DFT results

α-AlF3(01-12) at its sixfold site, ligand transfer F* + BCl3 → Cl* + BFCl2, which hands Cl to a top Al atom (originally bonded to 6 F), 1.92 nm² cell by transition-state theory on rev-vdW-DF2//r²SCAN+rVV10 (remark: r2SCAN+rVV10 missed its lab check on barriers; a lower path may exist) -> base-10 logarithm of the forward rate per unoccupied site in s⁻¹, from the gas at 1 Torr, 150 °C -0.3, base-10 logarithm of the forward rate per unoccupied site in s⁻¹, from the gas at 1 Torr, 250 °C -0.2, base-10 logarithm of the forward rate per unoccupied site in s⁻¹, from the gas at 1 Torr, 350 °C -0.1
mono-H-terminated Si(111), one H per top-layer Si, etch step (*Si)2SiF2 + H2O(g) → (*Si)SiF2(OH) + *SiH (H2O breaking the Si-Si back bond; once the site has reacted with 1 HF), in-plane supercell area: 1.15 nm2 by transition-state theory on ωB97M-V//r²SCAN+rVV10 with a CCSD(T) cluster correction (remark: r2SCAN+rVV10 missed its lab check on barriers) -> base-10 logarithm of the forward rate per unoccupied site in s⁻¹, from the gas at 1 Torr, 25 °C -17.5, base-10 logarithm of the forward rate per unoccupied site in s⁻¹, from the gas at 1 Torr, 250 °C -9.0, base-10 logarithm of the forward rate per unoccupied site in s⁻¹, from the gas at 1 Torr, 600 °C -4.4, log10 of the first-order rate constant in s⁻¹ for reaction of the adsorbed reactant at 25 °C -11.2, log10 of the first-order rate constant in s⁻¹ for reaction of the adsorbed reactant at 250 °C -1.8
Si0.5Ge0.5(100)-(2×1) with one Cl per dimer atom, etch step Cl2(g) → Cl (held as an anion, near the surface but with no covalent bond to it) + Cl (on the site's own Si and its neighbour Ge), with the surface's Si-Ge parted (the first reaction of Cl2 near the Si-Si back bond of (*Ge)(*GeCl)(*Si)SiCl), in-plane supercell area: 1.22 nm2 by transition-state theory on HSE06-D3(BJ)//r²SCAN+rVV10 (remark: r2SCAN+rVV10 missed its lab check on barriers; another bond may react more easily; one random arrangement of the alloy) -> base-10 logarithm of the forward rate per unoccupied site in s⁻¹, from the gas at 1 Torr, 25 °C -6.3, base-10 logarithm of the forward rate per unoccupied site in s⁻¹, from the gas at 1 Torr, 250 °C -2.6, base-10 logarithm of the forward rate per unoccupied site in s⁻¹, from the gas at 1 Torr, 600 °C -0.4, log10 of the first-order rate constant in s⁻¹ for reaction of the adsorbed reactant at 25 °C 0.3, log10 of the first-order rate constant in s⁻¹ for reaction of the adsorbed reactant at 250 °C 5.2
OH-covered amorphous SiO2 (4.1 nm⁻²), etch step (*O)2Si(OH)2 + HF(g) → (*O)2SiF(OH) + H2O(g) (HF replacing OH), initial d(Si–O) = 1.60, 1.63, 1.64, 1.64 Å at one Si site, 1.45 nm² supercell by transition-state theory on r²SCAN+rVV10 (remark: this method missed its lab check on barriers; one patch of a glass that a learned potential made; one site of one small amorphous model; the surface is metastable, as it has a lower form) -> base-10 logarithm of the forward rate per unoccupied site in s⁻¹, from the gas at 1 Torr, 250 °C 0.1, base-10 logarithm of the forward rate per unoccupied site in s⁻¹, from the gas at 1 Torr, 600 °C 1.0, log10 of the first-order rate constant in s⁻¹ for reaction of the adsorbed reactant at 25 °C -1.4, log10 of the first-order rate constant in s⁻¹ for reaction of the adsorbed reactant at 250 °C 4.2, log10 of the first-order rate constant in s⁻¹ for reaction of the adsorbed reactant at 600 °C 7.2
otherwise H-covered GaN(0001), reaction In(CH3)3(g) + NH2* → NH(In(CH3)2)* + CH4(g) (exchange with a surface group; the two bonds swap partners) at a surface Ga atom, H on three top atoms in four, a neighbouring Ga bears H, 1.05 nm² cell by transition-state theory on rev-vdW-DF2//r²SCAN+rVV10 (remark: not checked against measurements; a higher saddle may lie on the way; the saddle covers only a later part of the step; the surface rearranged as it relaxed) -> log10 of the rate in s⁻¹ per unoccupied site for gas-phase reactant at 1 Torr crossing the barrier at 700 °C 3.1, log10 of the rate in s⁻¹ per unoccupied site for gas-phase reactant at 1 Torr crossing the barrier at 900 °C 2.6, log10 of the rate in s⁻¹ per unoccupied site for gas-phase reactant at 1 Torr crossing the barrier at 1100 °C 2.2, log10 k (s⁻¹) for barrier crossing starting from an intermediate, 700 °C 4.8, log10 k (s⁻¹) for barrier crossing starting from an intermediate, 900 °C 6.3, log10 k (s⁻¹) for barrier crossing starting from an intermediate, 1100 °C 7.3
H-covered 4H-SiC(0001) with one adatom bound to each topmost Si, etch step (*C)3SiH + HCl(g) → (*C)2SiHCl + *CH (HCl breaking the Si-C back bond), lateral cell size: 0.98 nm² by transition-state theory on r²SCAN+rVV10 (remark: this method missed its lab check on barriers; on the hexagonally stacked one of this polytype's two terraces) -> log10 of the forward rate per vacant site (s⁻¹) from the gas at a reactant partial pressure of 1 Torr and 25 °C -40.2, log10 of the forward rate per vacant site (s⁻¹) from the gas at a reactant partial pressure of 1 Torr and 250 °C -21.8, log10 of the forward rate per vacant site (s⁻¹) from the gas at a reactant partial pressure of 1 Torr and 600 °C -11.8, base-10 logarithm of the first-order rate constant in s⁻¹ for reaction of the adsorbed reactant at 25 °C -34.1
pristine Cu(111) surface, reaction W(CO)6 → W(CO)5* + CO* (dissociative adsorption), 0.88 nm² simulation cell by transition-state theory on rev-vdW-DF2//r²SCAN+rVV10 (remark: r2SCAN+rVV10 missed its lab check on barriers; a barrierless path may exist) -> log10 of the rate in s⁻¹ per unoccupied site for gas-phase reactant at 1 Torr crossing the barrier at 100 °C -1.6, log10 of the rate in s⁻¹ per unoccupied site for gas-phase reactant at 1 Torr crossing the barrier at 200 °C -1.3, log10 of the rate in s⁻¹ per unoccupied site for gas-phase reactant at 1 Torr crossing the barrier at 300 °C -1.0, log10 of the rate in s⁻¹ per unoccupied site for gas-phase reactant at 1 Torr crossing the barrier at 400 °C -0.8
clean 2×1 surface of pseudomorphic Si0.75Ge0.25(001) with the Si in-plane lattice parameter (in-plane strain −1.0%), reaction AsH3(g) → AsH2* + H* (dissociative adsorption; AsH2 goes to the Si atom and H to the Ge atom) at the two atoms of one dimer (bare Si and bare Ge), 2.36 nm² simulation cell by transition-state theory on rev-vdW-DF2//r²SCAN+rVV10 (remark: r2SCAN+rVV10 missed its lab check on barriers; one random arrangement of the alloy) -> log10 of the rate in s⁻¹ per unoccupied site for gas-phase reactant at 1 Torr crossing the barrier at 400 °C 2.8, log10 of the rate in s⁻¹ per unoccupied site for gas-phase reactant at 1 Torr crossing the barrier at 600 °C 2.8, log10 of the rate in s⁻¹ per unoccupied site for gas-phase reactant at 1 Torr crossing the barrier at 800 °C 2.8, log10 of the rate in s⁻¹ per unoccupied site for gas-phase reactant at 1 Torr crossing the barrier at 1000 °C 2.8, log₁₀ of the first-order rate constant for reaction from the adsorbed state, in s⁻¹, at 400 °C 7.8, log₁₀ of the first-order rate constant for reaction from the adsorbed state, in s⁻¹, at 600 °C 8.9